Calculated properties

At the non-SCC DFTB (tight binding) level, 19H-CSi (+2% equibiaxial strain in (10-10)) shows an E_strain of 11.67 meV/atom and an average in-plane normal stress (+ tensile, − compressive) of 8.039 GPa.
At the PBE level, AsNa6PSe8 [P-4] (-0.75% equibiaxial strain in (001)) shows an E_strain of 0.435 meV/atom and an average in-plane normal stress (+ tensile, − compressive) of -0.267 GPa.
According to PBEsol, a 2D slab of BrGe2P (ε_biax = +2% in plane) has an E_strain of 4.506 meV/atom and a mean in-plane 2D stress (positive = tensile) of 1.678 N/m.
At the r2SCAN+rVV10 level, O3SnZn [R3m] (-1.2% equibiaxial strain in (0001)) shows an E_strain of 2.237 meV/atom and an average in-plane normal stress (+ tensile, − compressive) of -2.328 GPa.